DFT results

Within r2SCAN ΔSCF on r2SCAN+rVV10 geometries, a C atom (bonded to 3 H and C; 0.9 Å above the adsorbate-free surface's top heavy atom) of intact adsorbed iPrOH on dried amorphous SiO2, with strained, exposed Si and 1.4 free OH per nm² (coverage 0.69 per nm²) (remark: not checked against measurements; one small patch, and a learned potential made the glass; the surface is metastable, as it has a lower form; at best metastable, as a reacted form is lower) is found to have a core-level C 1s binding-energy shift (relative to C bonded to 3 H and C in gaseous iPrOH, a mean over 2 such atoms) of 0.59 eV, an initial-state part of the C 1s shift (relative to C bonded to 3 H and C in gaseous iPrOH, a mean over 2 such atoms) of 1.36 eV and a final-state (screening) part of the C 1s shift (relative to C bonded to 3 H and C in gaseous iPrOH, a mean over 2 such atoms) of -0.77 eV.

A C atom (in C2H5; bonded to 3 H and C) of reacted AlEt3 (split into C4H10Al (on Hf and O) and C2H5 (on Hf)) on pristine (001) facet of m-HfO<sub>2</sub> (surface concentration Γ = 0.95 nm⁻²) was studied in PBEsol ΔSCF on r2SCAN+rVV10 geometries (remark: not checked against measurements; the surface is metastable, as it has a lower form; other products may be lower), where its core-level C 1s binding-energy shift (relative to C bonded to 3 H and C in gaseous AlEt3) equals -0.78 eV.